formula; space group; system; functional; result
hexagonal La2Pt8NiPd; P-6m2, No. 187; -; DFT-PBEsol; energy of formation -0.69 eV/atom
ScZrNi2; Fm-3m; (110) surface, 4.5 Å film; PBEsol+DMFT; "largest lasting moment of a d shell in the paramagnet 0.014 μB; largest instantaneous moment of a d shell 1.029 μB; mass enhancement of the quasiparticles 1.055"